{"compound": "dissociation of Ni(cyclo[CCHCHCHCH])(NO)* into Ni(NO)* and cyclo[CCHCHCHCH]* on the Si-terminated NiSi₂(111) surface", "method": "harmonic transition-state theory on rev-vdW-DF2", "remark": "this method missed its lab check on barriers", "log₁₀ of the forward rate constant k_f (s⁻¹) at 200 °C": 0.3, "log₁₀ of the forward rate constant k_f (s⁻¹) at 300 °C": 3.1, "log₁₀ of the forward rate constant k_f (s⁻¹) at 400 °C": 5.0, "log10 of the backward rate constant in site⁻¹ s⁻¹ at 300 °C and unit coverages": 4.9}
{"compound": "reaction Al(acac)(CH3)2* → Al(CH3)2* + acac* on Rh(211)", "system": "acac: acetylacetonate", "method": "harmonic transition-state theory on rev-vdW-DF2", "remark": "this method missed its lab check on barriers; only an estimate, as no saddle converged", "log₁₀ of the forward rate constant k_f (s⁻¹) at 200 °C": 4.9, "log₁₀ of the forward rate constant k_f (s⁻¹) at 300 °C": 6.1, "log₁₀ of the forward rate constant k_f (s⁻¹) at 400 °C": 7.0, "log10 of the backward rate constant in site⁻¹ s⁻¹ at 300 °C and unit coverages": 4.8, "log10 of the probability of reaction per surface impingement from the gas at 300 °C": 0.0}
{"compound": "dissociation step CH₂C(CH₂)CH₂O(ad) → C(CH2)3(ad) + O(ad) on the Ru(101̄5) facet", "system": "tmm: trimethylenemethane", "method": "harmonic transition-state theory on rev-vdW-DF2", "remark": "this method missed its lab check on barriers", "log₁₀ of the forward rate constant k_f (s⁻¹) at 200 °C": 5.6, "log₁₀ of the forward rate constant k_f (s⁻¹) at 300 °C": 6.9, "log₁₀ of the forward rate constant k_f (s⁻¹) at 400 °C": 7.8, "log10 of the backward rate constant in site⁻¹ s⁻¹ at 300 °C and unit coverages": -3.8}
{"compound": "surface step CHCHO* + O* → CHCO* + OH* on the (111) face of molybdenum", "method": "harmonic transition-state theory on r2SCAN+rVV10//rev-vdW-DF2", "remark": "the same calculation in rev-vdW-DF2 missed its lab check on barriers", "log10 of the site-normalized forward rate constant in s⁻¹ at unit coverages, 200 °C": -0.7, "log10 of the site-normalized forward rate constant in s⁻¹ at unit coverages, 300 °C": 1.6, "log10 of the site-normalized forward rate constant in s⁻¹ at unit coverages, 400 °C": 3.3, "log10 of the backward rate constant in site⁻¹ s⁻¹ at 300 °C and unit coverages": 1.6}
{"compound": "surface reaction CH₃CHCH₂* → CH₂CHCH₂* + H* on the Si-terminated IrSi(011) surface (axes b < a < c)", "method": "harmonic transition-state theory on optB88-vdW//rev-vdW-DF2", "remark": "the same calculation in rev-vdW-DF2 missed its lab check on barriers", "log₁₀ of the forward rate constant k_f (s⁻¹) at 200 °C": 7.8, "log₁₀ of the forward rate constant k_f (s⁻¹) at 300 °C": 8.8, "log₁₀ of the forward rate constant k_f (s⁻¹) at 400 °C": 9.5, "log10 of the backward rate constant in site⁻¹ s⁻¹ at 300 °C and unit coverages": 7.7, "log10 of the probability of reaction per surface impingement from the gas at 300 °C": -0.4}
{"compound": "surface decomposition of AlH(CH₃)₂* to Al(CH₃)₂* + H* on the Al termination of Al₃Ta(110)", "method": "harmonic transition-state theory on optB88-vdW//rev-vdW-DF2", "remark": "the same calculation in rev-vdW-DF2 missed its lab check on barriers", "log₁₀ of the forward rate constant k_f (s⁻¹) at 200 °C": 7.4, "log₁₀ of the forward rate constant k_f (s⁻¹) at 300 °C": 8.6, "log₁₀ of the forward rate constant k_f (s⁻¹) at 400 °C": 9.5, "log10 of the probability of reaction per surface impingement from the gas at 300 °C": 0.0}
{"compound": "CH₂C(CH₂)NCH* dissociation to CH₂C(CH₂)N* + CH* on CoSi₂(111)-Si", "method": "harmonic transition-state theory on rev-vdW-DF2", "remark": "this method missed its lab check on barriers", "log₁₀ of the forward rate constant k_f (s⁻¹) at 200 °C": 4.3, "log₁₀ of the forward rate constant k_f (s⁻¹) at 300 °C": 5.8, "log₁₀ of the forward rate constant k_f (s⁻¹) at 400 °C": 6.9, "log10 of the backward rate constant in site⁻¹ s⁻¹ at 300 °C and unit coverages": 7.3}
{"compound": "the reaction COOH* → CO* + OH* on Al-terminated γ-TiAl(110)", "method": "harmonic transition-state theory on RPBE//rev-vdW-DF2", "log₁₀ of the forward rate constant k_f (s⁻¹) at 200 °C": 13.0, "log₁₀ of the forward rate constant k_f (s⁻¹) at 300 °C": 13.1, "log₁₀ of the forward rate constant k_f (s⁻¹) at 400 °C": 13.1, "log10 of the backward rate constant in site⁻¹ s⁻¹ at 300 °C and unit coverages": -0.1}
{"compound": "reaction Ti(CH3CH(CH2)CH3)CpCl2* → Ti(CH3C(CH2)CH3)CpCl2* + H* on Al-terminated Al3Ti(110)", "method": "harmonic transition-state theory on optB88-vdW//rev-vdW-DF2", "remark": "the same calculation in rev-vdW-DF2 missed its lab check on barriers; the barrier may be too low, as DFT didn't follow the whole path", "log₁₀ of the forward rate constant k_f (s⁻¹) at 200 °C": 6.4, "log₁₀ of the forward rate constant k_f (s⁻¹) at 300 °C": 7.5, "log₁₀ of the forward rate constant k_f (s⁻¹) at 400 °C": 8.3, "log10 of the backward rate constant in site⁻¹ s⁻¹ at 300 °C and unit coverages": 10.7}
{"compound": "RuCl2(CO)2(a) → RuCl2(CO)(a) + CO(a) on the (110) face of CsCl-prototype RuSi terminated by both Ru and Si", "method": "harmonic transition-state theory on r2SCAN+rVV10//rev-vdW-DF2", "remark": "the same calculation in rev-vdW-DF2 missed its lab check on barriers; further bonds break past the saddle", "log₁₀ of the forward rate constant k_f (s⁻¹) at 200 °C": 4.7, "log₁₀ of the forward rate constant k_f (s⁻¹) at 300 °C": 6.2, "log₁₀ of the forward rate constant k_f (s⁻¹) at 400 °C": 7.2, "log10 of the backward rate constant in site⁻¹ s⁻¹ at 300 °C and unit coverages": 5.0}
{"compound": "reaction SiBr3Cl* → SiBr2Cl* + Br* on Si-terminated ZrSi2(021) (axes c < a < b)", "method": "harmonic transition-state theory on optB88-vdW//rev-vdW-DF2", "remark": "the same calculation in rev-vdW-DF2 missed its lab check on barriers", "log₁₀ of the forward rate constant k_f (s⁻¹) at 200 °C": 11.3, "log₁₀ of the forward rate constant k_f (s⁻¹) at 300 °C": 11.6, "log₁₀ of the forward rate constant k_f (s⁻¹) at 400 °C": 11.8, "log10 of the backward rate constant in site⁻¹ s⁻¹ at 300 °C and unit coverages": -4.1, "log10 of the probability of reaction per surface impingement from the gas at 300 °C": -0.7}
{"compound": "reaction Ir(chd)* + O* → Ir* + cyclo[CH(O)CHCH2CH2CHCH]* on Ir(111)", "system": "chd: 1,3-cyclohexadiene", "method": "harmonic transition-state theory on rev-vdW-DF2", "remark": "this method missed its lab check on barriers; the saddle is only one stage's, and another may be higher; a much lower path may exist; DFT didn't follow the whole path", "log10 of the site-normalized forward rate constant in s⁻¹ at unit coverages, 200 °C": -11.1, "log10 of the site-normalized forward rate constant in s⁻¹ at unit coverages, 300 °C": -7.2, "log10 of the site-normalized forward rate constant in s⁻¹ at unit coverages, 400 °C": -4.4, "log10 of the backward rate constant in site⁻¹ s⁻¹ at 300 °C and unit coverages": 3.8}